{"formula": "hydroxylated anatase TiO2(001), with 4.7 terminal OH per nm²", "case": "reaction OH* + EtOH → OEt* + H2O (surface group's replacement), 1.28 nm² cell", "xc": "r2SCAN+rVV10", "remark": "not checked against measurements", "adsorption energy before reaction (negative if bound) [eV]": -0.85, "reaction energy (from the separated reactants to the separated products) [eV]": -0.25, "reaction energy (from the separated reactants to the adsorbed products, before desorption) [eV]": -0.64, "desorption energy of the gaseous product [eV]": 0.39}
{"formula": "beta-Ga2O3", "sg": "C2/m", "case": "Al on Ga's site next to a vacancy of O, on the Ga site with 6 O neighbours at a mean 2.00 Å and the O site with 4 Ga neighbours at a mean 2.01 Å, net spin 0 μB at charge +2 and 1 μB at charge +1, in a metastable form at charge +1", "xc": "HSE06", "remark": "one charge is never the lowest (negative U); it has rearranged away from the named sites; the pair isn't bound at some charges; the host also self-traps holes; such energies were too low in their lab check", "vertical emission energy if radiative (hole capture at charge +1) [eV]": 2.87}
{"formula": "Ru", "sg": "P6_3/mmc", "case": "ordered substitutional alloy with Sb occupying 1/16 of the Ru sites, Ru15Sb (P-6m2), uncharged cell, stretched in the [0001] direction with all other strains free to relax", "xc": "r2SCAN", "remark": "run without spin, though a magnetic state lies lower at the highest stress", "transverse strain (along [2-1-10], at 1% tensile strain) [%]": -0.2, "transverse strain (along [2-1-10], at 2.5% tensile strain) [%]": -0.6, "transverse strain (along [2-1-10], at 5% tensile strain) [%]": -1.0, "transverse strain (along [2-1-10], at 7.5% tensile strain) [%]": -1.5, "transverse strain (along [2-1-10], at 8.8% tensile strain) [%]": -1.7, "transverse strain (along [2-1-10], at 10% tensile strain) [%]": -1.9}
{"formula": "monoclinic HfO2", "sg": "P21/c", "case": "Al on Hf's site next to Lu on Hf's site, charge -2", "xc": "r2SCAN", "Bader charge of O (one atom 3.1 Å from the defect's centre, the lower in value of 2 sorts there) [e]": -1.43, "Bader charge of O (one atom 3.1 Å from the defect's centre, the higher in value of 2 sorts there) [e]": -1.32, "Bader charge of O (one atom 3.3 Å from the defect's centre) [e]": -1.31, "Bader charge of O (one atom 3.5 Å from the defect's centre) [e]": -1.43, "Bader charge of O (one atom 3.8 Å from the defect's centre) [e]": -1.37, "Bader charge of O (one atom 3.9 Å from the defect's centre) [e]": -1.41}
{"formula": "Si–Si oxidation by ClO⁻(aq) in silicon modeled as the SiH(SiH3)F-SiH3 cluster", "case": "3 extra explicit H2O, [etchant] = 1 M, multistep oxidation pathway", "xc": "DLPNO-CCSD(T)/CBS//B3LYP-D4 plus ωB97M-V/SMD solvation", "remark": "this method missed its lab check; the change with temperature is unreliable; only the oxidant's O transfer was searched, and its Cl transfer may be much faster", "log10 of the Eyring rate per bond in s⁻¹ (80 °C, 1 mol/L of etchant)": 5.4}
{"formula": "cubic Y2O3", "case": "Ir at the Y position (Ir_Y), 8a site, CN = 6 (O), d_avg = 2.28 Å", "xc": "r2SCAN", "remark": "this charge state isn't settled", "distance from the Ir atom to its nearest neighbour, O (charge -4) [Å]": 2.06, "displacement of the Ir atom from the lattice site (charge -4) [Å]": 1.40}
{"formula": "Ir(hfac)(CO)2(ads) → Ir(hfac)(CO)(ads) + CO(ads) on Ir(111) bearing 7.4 Si atoms per square nanometre", "case": "1.61 nm² cell, hfac: hexafluoroacetylacetonate", "xc": "r2SCAN+rVV10//rev-vdW-DF2", "remark": "the same calculation in rev-vdW-DF2 missed its lab check on clean surfaces' barriers; the barrier may be too high, as the path starts above the reactants' lowest state", "energy of the transition state relative to the gas-phase reactant [eV]": -2.51}
{"formula": "Al atom dissolved interstitially in amorphous HfSiO4", "case": "in charge state +3, mean value across supercells", "xc": "DD-PBE0 on r2SCAN geometries", "remark": "not checked against measurements; a learned potential made the glass; a lower path may be missing", "barrier to migrate 10 Å from its lowest site [eV]": 3.02}
{"formula": "Mg1 O1", "case": "Ga at the Mg position (Ga_Mg), spin state with total moment 0 μB for defect charge +1 and 1 μB for defect charge 0", "xc": "r2SCAN", "remark": "one charge is never the lowest (negative U); from an extrapolated curve; such values missed their lab check", "relaxation energy (charge 0, from the geometry of charge +1) [eV]": 1.37, "Huang Rhys factor (charge 0, from the geometry of charge +1)": 20}
{"formula": "amorphous indium gallium zinc oxide with an atomic ratio of In:Ga:Zn = 2:1:3", "case": "O atom (bonded to 1 In and 3 Zn; 2.81 Å from the defect) at an O vacancy holding two H (charge 0; as two H on metals; the missing O was bonded to 3 In and 1 Zn; nearest metals In at 2.0 Å, In at 2.1 Å, Zn at 2.5 Å, In at 2.6 Å and Zn at 3.2 Å)", "xc": "HSE06 on r2SCAN geometries", "remark": "such values missed their lab check; a learned potential made the glass", "quadrupole coupling C_Q of ¹⁷O [MHz]": 2.86}
{"formula": "TiI4 + CH3CH2OH → Ti(CH3CH2O)I3 + HI (gas-phase protonolysis)", "xc": "ωB97X-D3(BJ)", "Ti-O distance (new bond in the first product) [Å]": 1.71, "Ti-O Mayer bond order (new bond in the first product)": 1.21, "Hirshfeld charge on the Ti in the first product [e]": 0.30, "H-I distance (new bond in the second product) [Å]": 1.61, "H-I Mayer bond order (new bond in the second product)": 0.99}
{"formula": "4H-SiC(0001) with one H on each top Si atom", "case": "recoil ejection of C from the surface, θ = 50° from the outward normal, φ random over open azimuths, C with 4 C-Si surface bonds sitting 2.10 Å beneath the highest atom, ER = 21.06 eV, 0.98 nm² cell, T = 0 K, one trajectory", "xc": "r2SCAN molecular dynamics", "greatest force pulling the C back [eV/Å]": 6.40, "rise of the C at the greatest force [Å]": 0.40, "angle of its flight from the normal (as the C comes clear) [degrees]": 34, "kinetic energy of its lateral motion (as the C comes clear) [eV]": 0.40, "kinetic energy of the slab (as the C comes clear) [eV]": 3.02, "largest displacement in the slab (as the C comes clear) [Å]": 1.56}